Ga1 Sb1 Te1 Zn1 (Pmn2₁, No. 31)
functional: r2SCAN+rVV10
E_form: -0.35 eV/atom

Sr4GeN4 (P21/c)
functional: r2SCAN meta-GGA
shear modulus μ: 34 GPa
Young's modulus (Y): 88 GPa

Ag1 In1 Se4 Si1 (I4̄, No. 82)
functional: r2SCAN+rVV10
cell volume per atom: 25.4 A^3/atom

Fe3Al2Si4 (Cmcm)
functional: r2SCAN meta-GGA
remark: −2.22 eV on another face
Ead of F using r²SCAN: -1.758 eV

Ga1 Ge16 O56 Y15 (Cm, No. 8)
functional: r2SCAN meta-GGA
ε(0): 16.9

rock-salt indium nitride (Fm3̄m, No. 225)
functional: a search for surface states (r2SCAN)
calculated surface Eg with a semi-local functional: 0.12 eV

chalcopyrite-type BeSiP₂
functional: r2SCAN+rVV10
shear modulus μ: 76 GPa
Young's modulus (Y): 183 GPa

Ba3 P4 Zn2 (C2/m, No. 12)
functional: HSE06 hybrid DFT
magnetic moment per atom: 0.00 μB/atom